Calculated properties

Compound; System; Theory; Remark; Result
nitrogen substituting for oxygen in amorphous indium gallium zinc oxide (In:Ga:Zn = 3:2:1); at an O site originally bonded to Ga at 1.85 Å, Ga at 1.88 Å, In at 2.20 Å; HSE06; "a learned potential made the glass; not checked against measurements, and a related check on crystals missed; a single hole may be bound too weakly; one site in one model"; effective correlation energy U 0.43 eV
O vacancy in the vicinity of the a-Al2O3/a-ZrO2 interface; 0.6 Å into the amorphous ZrO2 from interface 2, at a site bonded to 1 Al + 3 Zr; HSE06; "one site in one model; a nearby site is lower; a lower state of another sort isn't counted; a lower structure may be missing; this method missed its lab check"; effective correlation energy U (charge +1) -0.05 eV